Simulation summary

K2RuBr6 (C2/m), (001) surface, 11.8 Å film / HSE06 / magnetic moment: 0.2 μB per atom
monoclinic Pb4S4SeSn (C2/m), V_S⁰ (next to 6 Pb), 30-atom cell, from the pure elements / LDA (remark: doubtful: it includes the strain energy of another functional's geometry) / E_form: 2.9 eV
LaPt4Zn2Al (R-3m) / HSEsol / density of electronic states g(E) within roughly 0.4 eV on either side of the Fermi level: 0.374 states/eV per atom
orthorhombic CoCuNiO4 (Imma), N_O (next to 1 Co, 1 Cu and 2 Ni), 1 in 16 / r2SCAN / a-axis length: 5.657 Å / b-axis length: 5.745 Å / c lattice constant: 8.029 Å / ⟨dNN⟩ (dopant site, 4-fold coordination): 1.867 Å / per-atom volume change ΔV/V0: 0.167 %
IrRhCo2 (I-4m2) / PET-OMat-S (machine-learned potential) / modulus of rigidity (Hill average): 127.4 GPa / Hill-averaged Young's modulus: 292.8 GPa / C11: 244.1 GPa / C12: 93.57 GPa / C13: 77.75 GPa / C33: 267.2 GPa
tetragonal AgHfZr2 (P4/mmm) / PBEsol / cell volume per atom: 21 A^3/atom
orthorhombic CoSiZr (Pnma), Ge_Si, 12.5% Ge / LDA / density of electronic states g(E) within roughly 0.4 eV on either side of the Fermi level: 0.721 states/eV per atom
tetragonal CoNbSi2Zr (I-4m2) / r2SCAN / density of electronic states g(E) within roughly 0.4 eV on either side of the Fermi level: 0.583 states/eV per atom / spin polarization ratio near the Fermi energy: -2.98 % / largest on-site spin moment: 1.541 μB